Simulation summary

At the RPBE on rescaled r2SCAN geometries level, the Ta_Cu + B_i defect complex in Cu in Fm-3m, no. 225 (108-atom host supercell) (remark: not checked against measurements; the lone B has another site of nearly the same energy) shows a binding energy of the lowest-energy configuration found (positive = attractive) of 0.400 eV.